Calculated properties

According to ωB97X-D3(BJ), gaseous Te(OMe)⁻ (singlet, anion of: methoxotellurium) has a Hirshfeld partial charge on tellurium of -0.60 e and a Hirshfeld fragment charge of CH3O of -0.40 e.

According to CCSD(T)//ωB97X-D3(BJ), the gas-phase ion-pair formation e⁻ + ZnMe(O2CH) → ZnMe⁺ + O2CH⁻ + e⁻ (remark: not checked against measurements) has an Eth (thermochemical, 0 K) of 8.59 eV.

According to HSE06-D3(BJ)//r2SCAN+rVV10, the reaction GeH2(g) + Cl* → GeH2Cl* (insertion in a surface bond) at a surface Si atom that is rebonded to a step on stepped Si(001)-2x1:Cl surface, SB steps, rebonded edge structure (A = 4.73 nm² per surface cell) (remark: not checked against measurements) has a precursor-state adsorption energy before reaction (negative = bound) of -1.41 eV and an energy of the product relative to the separated reactants of -2.07 eV.

At the rev-vdW-DF2 level, TaCp adsorbed on Al-terminated Al3Ta(110) (remark: this method missed its lab check) shows a formation energy with Ta(s), CH4(g) and H2(g) as reference states of 5.01 eV.